Computed values

In2Ir (space group I4/mcm), (100) slab, 12.8 Å film / DFT-HSE06 / computed Eg: 0.0 eV
Ba3Zn2Ge4, (110) film, about 8 Å thick (on the ordered crystal's own axes), with Mg for the outermost Zn / DFT-r2SCAN / vacuum work function: 2.7 eV